{"formula": "near-interfacial interstitial H in a stack of nitrided SiO2 on the polar faces of 4H-SiC", "case": "1.1 Å into the amorphous SiO2 from interface 1, the Si face, (0001), of 4H-SiC against nitrided SiO2, bonded to 1 C at charge +2, bonded to 1 Si at charge -1", "xc": "r²SCAN", "remark": "one site in one model; the same calculation in HSE06 missed its lab check", "transition level above valence band of 4H-SiC (+1/0) [eV]": 1.37, "transition level above valence band of 4H-SiC (0/-1) [eV]": 1.69}